{"formula": "W monomer on Cu(100) with a quarter of the first-layer atoms replaced by Sn", "xc": "transition-state theory on RPBE with r2SCAN+rVV10's prefactor", "remark": "not checked against measurements; the adatom is metastable, as it's lower once it enters or rearranges the surface; the added element's arrangement is assumed; the prefactor is assumed, and may be tenfold off; only a scale, as the barrier is under 3 kT", "kex per path, adatom ↔ surface atom (T = 25 °C) [s⁻¹]": 1.3e+12, "kex per path, adatom ↔ surface atom (T = 100 °C) [s⁻¹]": 1.4e+12, "kex per path, adatom ↔ surface atom (T = 250 °C) [s⁻¹]": 1.4e+12, "kex per path, adatom ↔ surface atom (T = 400 °C) [s⁻¹]": 1.5e+12}